[PBEsol] A15 Nb₃Si, H interstitial: H–host binding energy for a single guest atom = 0.31 eV, ΔV on adding one H atom = 3.3 Å^3, difference in total cell magnetic moment (with minus without one interstitial H atom) = 0.00 Bohr magnetons
[r2SCAN] LaNiC₂ (Amm2, orthorhombic): bulk modulus B0 = 141 GPa
[r2SCAN+rVV10] In₅As₃S₃(001) surface (Cm, monoclinic) (remark: may be polar): E_surf = 0.72 J m⁻²
[the study of adsorption in HSE06+D4 (starting from r2SCAN+rVV10's structures)] NbP (I41md), (112) surface, slab: large: HSE06-D4 adsorption energy of CO = -2.07 eV
[r2SCAN] Ti₂SiC MAX phase, F interstitial (remark: sensitive to the k-mesh): F–host binding energy for a single guest atom = 2.21 eV
[r2SCAN] TiW₁₅Ru₄₈ (Fmm2, orthorhombic), Ti in dilute solid solution: dissolution energy of the dopant = -0.47 eV, E_sol(dopant) at the solubility limit = 1.16 eV, solute misfit volume ΔV = 0.1 Å^3, solute-vacancy binding energy = 0.20 eV
[r2SCAN+rVV10] Ta2Se3 (P21/m): shear modulus μ = 52 GPa, E = 130 GPa
[r2SCAN] Fe5Sn2B (I4/mcm): density ρ = 7.97 g cm⁻³, E_compound − E_competing phases = 276 meV per atom, cohesive energy (E_coh) = 4.32 eV atom⁻¹, electronic DOS g(EF) = 0.51 per eV per atom
[r2SCAN] Hf2NiAl3 (R-3m), (02-21) surface: E_vac − EF = 4.06 eV
[r2SCAN+rVV10] AgCd₂GaSe₄ (I4̄2m, tetragonal): total magnetic moment per atom = 0.00 μ_B/atom
[r2SCAN+rVV10] Ti₃Se₃S (P6₃/m, hexagonal): total magnetic moment per atom = 0.00 μ_B/atom
[r2SCAN+rVV10] KV₂Te₃(011̄8) surface (R3̄m, rhombohedral): E_vac − EF = 4.15 eV
[PBEsol] L12 YPd3 (Pm-3m): total magnetic moment per atom = 0.00 μ_B/atom
[HSEsol] NdIn₃Al₈Sb₁₂ (P1, triclinic) (remark: 4f levels left out): theoretical bandgap energy = 1.60 eV
[HSE06] RbCdCl₃ (Pnma, orthorhombic): theoretical bandgap energy = 5.12 eV
[the study of adsorption in HSE06+D4 (starting from r2SCAN's structures)] Y₃Pt₄Si₄(121) surface (Immm, orthorhombic): HSE06-D4 adsorption energy of CO = -1.286 eV
[r2SCAN+rVV10] Pb7Bi (Fm-3m): bulk modulus B0 = 48 GPa
[r2SCANh] PbZn₁₁W₁₂O₄₈ (C2, monoclinic): theoretical bandgap energy = 2.95 eV
[HSE06] Dy₃Ag₃As₄ (I4̄3d, cubic) (remark: 4f levels left out): theoretical smallest valence-to-conduction band separation at the same k-point = 1.44 eV
[r2SCAN+rVV10] PdAu(022̄1) surface (R3̄m, rhombohedral): E_vac − EF = 5.28 eV
[r2SCAN+rVV10] tetragonal GeS₂(112) surface (I4̄2d, tetragonal): E_surf = 0.59 J m⁻²
[r2SCAN+rVV10] AgIn₃P₂Te₂ (P4̄m2, tetragonal), Ag self-interstitial: ΔV on adding one Ag atom = 17.6 Å^3, difference in total cell magnetic moment (with minus without one interstitial Ag atom) = 0.00 Bohr magnetons
[r2SCAN+rVV10] CdGa4Sb4S (R3m): mean atomic volume = 27.8 Å³ per atom
[r2SCAN] Ni₅CuSi₃(112̄2) surface (P6₃/mcm, hexagonal), no spin: E_vac − EF = 4.90 eV
[r2SCAN] Tb4Mg2Pd4H (Amm2), no spin: mean atomic volume = 20.5 Å³ per atom
[HSE06] Y₆Bi₁₇PdO₃₆ (P1, triclinic): theoretical smallest valence-to-conduction band separation at the same k-point = 1.86 eV
[r2SCAN] W2OsAl2 (I4/mmm): total magnetic moment per atom = 0.00 μ_B/atom
[HSE06] perovskite LaScO₃: low-frequency dielectric constant = 28.3; vs observed: static permittivity = 30 (298 K)
[r2SCAN] Ca7MgPt24O48 (Cmmm): optical permittivity ε_opt = 10.89, lowest zone-centre optical mode frequency = 61 cm^-1, highest Γ-point phonon frequency including LO–TO splitting = 728 cm^-1
[DD-r2SCANH with spin-orbit coupling] NaGaTe₂ (I4̄2d, tetragonal): theoretical bandgap energy = 2.62 eV
[r2SCAN] GdRhIn₅ (P4/mmm, tetragonal): mean atomic volume = 23.0 Å³ per atom
[HSE06] ordered Sb₂Te₁.₅Se₁.₅ (Cm, monoclinic): theoretical bandgap energy = 0.31 eV; vs observed: Sb2Te1.5Se1.5 (alloy): optical gap = 0.09 eV (optical properties)